DFT results

clean monoclinic HfO2(001) surface, Mo atom (in F4Mo; bonded to 4 F, and to 2 O of the surface) of reacted MoF6 (split into F4Mo (on Hf and O) and 2 × F (on Hf)), coverage 0.95 × 10¹⁴ cm⁻² | HSE06 ΔSCF on r2SCAN+rVV10 geometries (remark: not checked against measurements; the surface is metastable, as it has a lower form; other products may be lower; less sure, as electrons probably drifted into a level that the hole pulls down; less sure for a transition metal in a compound) | Mo 3d5/2 BE shift from Mo with 6 bonded F neighbors in MoF6 vapor: -3.70 eV